* In5NP3As (Imm2, no. 44): r2SCAN atomic volume 23.8 Å³/atom
* Mn4FeGe3 (P-31m, no. 162): PBE atomic volume 13.6 Å³/atom
* HfZr2TiSe8 (R3m), at 6 GPa: PBEsol atomic volume 19.4 Å³/atom
* γ-InSe, -0.5% biaxial strain in the (0001) plane: PET-MAD-S 1.6+D3(BJ) (machine-learned potential) atomic volume 29.0 Å³/atom